First-principles data

1. hexagonal Li8GeO6 (P6_3cm), +1% uniaxial strain along [1-100], other dimensions held: PBEsol average nearest-neighbor distance 1.885 Å, shortest Ge–neighbor distance in the first coordination shell 1.762 Å, d_max from Ge to its first coordination shell 1.805 Å
2. orthorhombic tantalum niobium oxide TaNbO5 (Pmn2_1), +3% biaxial strain in the (001) plane, other dimensions held: LDA average nearest-neighbor distance 1.888 Å, shortest Nb–neighbor distance in the first coordination shell 1.790 Å, d_max from Nb to its first coordination shell 2.199 Å
3. hexagonal aluminum monophosphide (P6_3mc), on the lattice of AlAs: PBEsol average nearest-neighbor distance 2.457 Å, ⟨d_NN⟩ (P site, 4-fold coordination) 2.460 Å
4. orthorhombic ferrous telluride (Cmcm), on the lattice of VTe: PBEsol average nearest-neighbor distance 2.748 Å, ⟨d_NN⟩ (Fe site, 8-fold coordination) 2.764 Å